Computed values

| Formula | Symmetry | Method | Result |
|---|---|---|---|
| MoPd5Au4 | P4/mmm, no. 123 | DFT-r2SCAN | states at the Fermi level per eV per atom of its element (Mo 4d) 1.16; states at the Fermi level per eV per atom of its element (Pd 4d) 0.50; states at the Fermi level per eV per atom of its element (Au 5d) 0.13 |
| Ag2AuV3S6 | P-62m, no. 189 | DFT-r2SCAN | states at the Fermi level per eV per atom of its element (Ag 4d) 0.002; states at the Fermi level per eV per atom of its element (Au 5d) 0.005; states at the Fermi level per eV per atom of its element (V 3d) 0.20; states at the Fermi level per eV per atom of its element (S 3p) 0.015 |
| La3RhIrPdSn3 | P-6, no. 174 | DFT-r2SCAN | states at the Fermi level per eV per atom of its element (La 5d) 0.59; states at the Fermi level per eV per atom of its element (La 4f) 0.080; states at the Fermi level per eV per atom of its element (Rh 4d) 0.48; states at the Fermi level per eV per atom of its element (Ir 5d) 0.44; states at the Fermi level per eV per atom of its element (Pd 4d) 0.15; states at the Fermi level per eV per atom of its element (Sn 5s) 0.017 |
| La2Mg4RhIr | Amm2, no. 38 | DFT-r2SCAN | states at the Fermi level per eV per atom of its element (La 5d) 1.07; states at the Fermi level per eV per atom of its element (La 4f) 0.12; states at the Fermi level per eV per atom of its element (Rh 4d) 0.41; states at the Fermi level per eV per atom of its element (Ir 5d) 0.45 |
| Sc4GaSnN2 | P-6m2, no. 187 | DFT-r2SCAN | states at the Fermi level per eV per atom of its element (Sc 3d) 0.68; states at the Fermi level per eV per atom of its element (Ga 4s) 0.030; states at the Fermi level per eV per atom of its element (Ga 4p) 0.34; states at the Fermi level per eV per atom of its element (Sn 5s) 0.018; states at the Fermi level per eV per atom of its element (Sn 5p) 0.16; states at the Fermi level per eV per atom of its element (N 2p) 0.028 |
| Zr2TiIn | C2/m, no. 12 | DFT-r2SCAN | states at the Fermi level per eV per atom of its element (Zr 4d) 0.93; states at the Fermi level per eV per atom of its element (Ti 3d) 0.81; states at the Fermi level per eV per atom of its element (In 5s) 0.021; states at the Fermi level per eV per atom of its element (In 5p) 0.29 |
| Nb4InC2O | P-6m2 | DFT-r2SCAN | states at the Fermi level per eV per atom of its element (Nb 4d) 0.54; states at the Fermi level per eV per atom of its element (In 5s) 0.053; states at the Fermi level per eV per atom of its element (In 5p) 0.18; states at the Fermi level per eV per atom of its element (C 2p) 0.081; states at the Fermi level per eV per atom of its element (O 2p) 0.098 |
| MoPdPt | Pnma, no. 62 | DFT-r2SCAN | states at the Fermi level per eV per atom of its element (Mo 4d) 1.05; states at the Fermi level per eV per atom of its element (Pd 4d) 0.30; states at the Fermi level per eV per atom of its element (Pt 5d) 0.39 |
| BaSr2RuO5 | Immm | DFT-r2SCAN | states at the Fermi level per eV per atom of its element (Ba 5d) 0.020; states at the Fermi level per eV per atom of its element (Sr 4d) 0.017; states at the Fermi level per eV per atom of its element (Ru 4d) 0.58; states at the Fermi level per eV per atom of its element (O 2p) 0.048 |
| Y2Nb3Ge4 | P21/c, no. 14 | DFT-r2SCAN | states at the Fermi level per eV per atom of its element (Y 4d) 0.46; states at the Fermi level per eV per atom of its element (Nb 4d) 0.88; states at the Fermi level per eV per atom of its element (Ge 4s) 0.007; states at the Fermi level per eV per atom of its element (Ge 4p) 0.12 |
| Mg2In3Ga2 | P-1, no. 2 | DFT-r2SCAN | states at the Fermi level per eV per atom of its element (In 5s) 0.092; states at the Fermi level per eV per atom of its element (In 5p) 0.31; states at the Fermi level per eV per atom of its element (Ga 4s) 0.065; states at the Fermi level per eV per atom of its element (Ga 4p) 0.30 |
| Zr2CuGa3 | P63/mmc | DFT-r2SCAN | states at the Fermi level per eV per atom of its element (Zr 4d) 1.03; states at the Fermi level per eV per atom of its element (Cu 3d) 0.14; states at the Fermi level per eV per atom of its element (Ga 4s) 0.019; states at the Fermi level per eV per atom of its element (Ga 4p) 0.16 |
| Zr5Ru4Al | P4/mmm | DFT-r2SCAN | states at the Fermi level per eV per atom of its element (Zr 4d) 0.48; states at the Fermi level per eV per atom of its element (Ru 4d) 0.44; states at the Fermi level per eV per atom of its element (Al 3p) 0.10 |
| Y2AuB2 | Cmmm, no. 65 | DFT-r2SCAN | states at the Fermi level per eV per atom of its element (Y 4d) 0.91; states at the Fermi level per eV per atom of its element (Au 5d) 0.080; states at the Fermi level per eV per atom of its element (B 2p) 0.34 |
| V2MoAl | P4/mmm, no. 123 | DFT-r2SCAN | states at the Fermi level per eV per atom of its element (V 3d) 0.89; states at the Fermi level per eV per atom of its element (Mo 4d) 0.27; states at the Fermi level per eV per atom of its element (Al 3p) 0.085 |
| Cs3PaNp2S6 | C2/m, no. 12 | r2SCAN+rVV10 | states at the Fermi level per eV per atom of its element (Pa 6d) 0.42; states at the Fermi level per eV per atom of its element (Pa 5f) 2.06; states at the Fermi level per eV per atom of its element (Np 6d) 0.63; states at the Fermi level per eV per atom of its element (Np 5f) 0.44; states at the Fermi level per eV per atom of its element (S 3p) 0.042 |
| HfRh2Pt | P4/mmm, no. 123 | DFT-r2SCAN | states at the Fermi level per eV per atom of its element (Hf 5d) 0.22; states at the Fermi level per eV per atom of its element (Rh 4d) 0.68; states at the Fermi level per eV per atom of its element (Pt 5d) 0.39 |
| La10Ge4N3 | I4/mmm, no. 139 | DFT-r2SCAN | states at the Fermi level per eV per atom of its element (La 5d) 0.75; states at the Fermi level per eV per atom of its element (La 4f) 0.12; states at the Fermi level per eV per atom of its element (Ge 4s) 0.010; states at the Fermi level per eV per atom of its element (Ge 4p) 0.21; states at the Fermi level per eV per atom of its element (N 2p) 0.062 |
| CeScSi-type GdTiGe | - | DFT-r2SCAN | states at the Fermi level per eV per atom of its element (Gd 5d) 0.28; states at the Fermi level per eV per atom of its element (Gd 4f) 0.005; states at the Fermi level per eV per atom of its element (Ti 3d) 0.55; states at the Fermi level per eV per atom of its element (Ge 4s) 0.002; states at the Fermi level per eV per atom of its element (Ge 4p) 0.058 |
| FePt3O8 | P63mc, no. 186 | DFT-r2SCAN | states at the Fermi level per eV per atom of its element (Fe 3d) 0.17; states at the Fermi level per eV per atom of its element (Pt 5d) 0.22; states at the Fermi level per eV per atom of its element (O 2p) 0.16 |
| CaY4Sb5 | Immm | r2SCAN+rVV10 | states at the Fermi level per eV per atom of its element (Ca 3d) 0.14; states at the Fermi level per eV per atom of its element (Y 4d) 0.15; states at the Fermi level per eV per atom of its element (Sb 5s) 0.003; states at the Fermi level per eV per atom of its element (Sb 5p) 0.35 |
| Y2Ni4PdAs3 | P-4m2, no. 115 | DFT-r2SCAN | states at the Fermi level per eV per atom of its element (Y 4d) 0.43; states at the Fermi level per eV per atom of its element (Ni 3d) 0.69; states at the Fermi level per eV per atom of its element (Pd 4d) 0.33; states at the Fermi level per eV per atom of its element (As 4s) 0.024; states at the Fermi level per eV per atom of its element (As 4p) 0.33 |
| ScZr4Rh | C2/m, no. 12 | DFT-r2SCAN | states at the Fermi level per eV per atom of its element (Sc 3d) 0.46; states at the Fermi level per eV per atom of its element (Zr 4d) 0.74; states at the Fermi level per eV per atom of its element (Rh 4d) 0.25 |
| V4W2C3As3 | C2/c, no. 15 | DFT-r2SCAN | states at the Fermi level per eV per atom of its element (V 3d) 1.12; states at the Fermi level per eV per atom of its element (W 5d) 0.55; states at the Fermi level per eV per atom of its element (C 2p) 0.067; states at the Fermi level per eV per atom of its element (As 4s) 0.014; states at the Fermi level per eV per atom of its element (As 4p) 0.16 |